Relaxed structures from a DFT study of the reaction AlCl2* → AlCl* + Cl* (decomposition of an adsorbed fragment; the group's Cl moves to a surface Si atom that is three or more bonds from its site) at neighbouring atoms of two dimers in one row (Si-AlCl2 and Si-Cl) on otherwise clean Si(001)-2×1

They can include metastable forms, forms that only their symmetry keeps from distorting, and reference structures, such as a clean host or a free molecule. Many lattices were held, and may come from another functional. Learned potentials proposed many of the starting structures, and made any amorphous part.

A slab (1 Al, 3 Cl, 32 H and 112 Si atoms), relaxed in r2SCAN+rVV10 with the first 64 atoms held:
148
Lattice="15.3748 0 0 0 15.3748 0 0 0 25" pbc="T T F"
H 1.922 0.789 6
H 5.766 0.789 6
H 9.609 0.789 6
H 13.453 0.789 6
H 1.922 3.055 6
H 5.766 3.055 6
H 9.609 3.055 6
H 13.453 3.055 6
H 1.922 4.633 6
H 5.766 4.633 6
H 9.609 4.633 6
H 13.453 4.633 6
H 1.922 6.899 6
H 5.766 6.899 6
H 9.609 6.899 6
H 13.453 6.899 6
H 1.922 8.476 6
H 5.766 8.476 6
H 9.609 8.476 6
H 13.453 8.476 6
H 1.922 10.742 6
H 5.766 10.742 6
H 9.609 10.742 6
H 13.453 10.742 6
H 1.922 12.32 6
H 5.766 12.32 6
H 9.609 12.32 6
H 13.453 12.32 6
H 1.922 14.586 6
H 5.766 14.586 6
H 9.609 14.586 6
H 13.453 14.586 6
Si 1.922 1.922 6.968
Si 5.766 1.922 6.968
Si 9.609 1.922 6.968
Si 13.453 1.922 6.968
Si 1.922 5.766 6.968
Si 5.766 5.766 6.968
Si 9.609 5.766 6.968
Si 13.453 5.766 6.968
Si 1.922 9.609 6.968
Si 5.766 9.609 6.968
Si 9.609 9.609 6.968
Si 13.453 9.609 6.968
Si 1.922 13.453 6.968
Si 5.766 13.453 6.968
Si 9.609 13.453 6.968
Si 13.453 13.453 6.968
Si 0 1.922 8.327
Si 3.844 1.922 8.327
Si 7.687 1.922 8.327
Si 11.531 1.922 8.327
Si 0 5.766 8.327
Si 3.844 5.766 8.327
Si 7.687 5.766 8.327
Si 11.531 5.766 8.327
Si 0 9.609 8.327
Si 3.844 9.609 8.327
Si 7.687 9.609 8.327
Si 11.531 9.609 8.327
Si 0 13.453 8.327
Si 3.844 13.453 8.327
Si 7.687 13.453 8.327
Si 11.531 13.453 8.327
Si 3.868 0.001 9.688
Si 7.63 0.002 9.695
Si 11.532 0.004 9.693
Si 15.319 0.001 9.67
Si 3.893 3.838 9.67
Si 7.658 3.844 9.674
Si 11.59 3.838 9.674
Si 15.354 3.844 9.682
Si 3.867 7.692 9.677
Si 7.66 7.683 9.701
Si 11.574 7.694 9.674
Si 15.333 7.69 9.67
Si 3.901 11.529 9.683
Si 7.656 11.53 9.681
Si 11.572 11.525 9.693
Si 15.351 11.531 9.689
Si 1.945 3.841 10.937
Si 9.63 3.832 10.917
Si 1.904 7.69 10.937
Si 1.948 11.526 10.943
Si 1.892 15.367 10.932
Si 9.639 7.702 10.961
Si 9.606 11.502 10.952
Si 9.574 15.37 10.987
Si 13.431 0.001 11.113
Si 5.772 3.833 11.119
Si 13.471 3.857 11.133
Si 5.743 7.703 11.125
Si 13.457 7.705 11.116
Si 5.784 11.527 11.146
Si 13.466 11.528 11.143
Si 5.742 0.003 11.156
Si 9.689 5.738 12.231
Si 1.907 1.913 12.254
Si 9.524 1.953 12.294
Si 1.933 5.765 12.258
Si 1.92 9.604 12.275
Si 9.601 9.601 12.31
Si 9.567 13.42 12.275
Si 1.916 13.451 12.265
Si 13.471 1.923 12.514
Si 5.738 5.768 12.489
Si 13.484 5.789 12.521
Si 13.445 9.607 12.549
Si 13.464 13.469 12.527
Si 5.749 1.933 12.563
Si 5.766 9.602 12.562
Si 5.76 13.45 12.556
Si 7.823 5.801 13.586
Si 0.099 1.802 13.796
Si 3.714 2.024 13.792
Si 11.438 1.975 13.756
Si 3.742 5.663 13.794
Si 0.119 5.89 13.789
Si 11.5 5.991 13.811
Si 0.097 9.491 13.803
Si 7.785 9.552 13.831
Si 11.413 9.562 13.784
Si 3.738 9.715 13.809
Si 3.73 13.346 13.801
Si 11.428 13.442 13.757
Si 7.787 13.486 13.808
Si 0.102 13.557 13.799
Si 7.753 1.917 13.864
Si 10.416 0.029 14.536
Si 0.967 3.845 14.508
Si 10.602 4.002 14.522
Si 2.862 7.688 14.546
Si 0.979 11.521 14.531
Si 2.842 15.37 14.539
Si 8.296 3.941 15.022
Si 8.529 7.617 15.001
Si 8.387 11.523 14.982
Si 10.809 11.516 14.961
Si 8.222 0.002 15.2
Si 3.18 3.843 15.227
Si 0.631 7.685 15.272
Si 10.955 7.751 15.261
Si 3.202 11.533 15.256
Si 0.613 15.368 15.265
Al 7.5 5.886 16.343
Cl 7.715 11.517 16.94
Cl 11.555 11.563 16.895
Cl 5.568 5.902 17.18
